compound; space group; case; functional; result
ordered Cs0.5K1.5PbO3; Pm; -; SevenNet-0 (machine-learned potential); highest Γ-point phonon frequency of the simulation cell 547.3 cm-1
ordered Si0.5Ge0.5; Pmma; neutral silicon-on-germanium antisite defect, 32-site supercell; GGA-PBE; "average outward displacement of the defect's nearest neighbors -0.044 angstrom; max. displacement of host atoms 0.045 angstrom"
Ni3RuSi8; Pm-3m; -; GGA-PBE; mixing enthalpy with respect to Fm-3m NiSi2 and Fm-3m RuSi2 -58.48 meV atom⁻¹
Pb3ZrTi2O9; Pm; neutral missing lead atom (8-fold site), 30-site supercell; PBE0; calculated gap between the highest occupied and lowest unoccupied levels 2.629 eV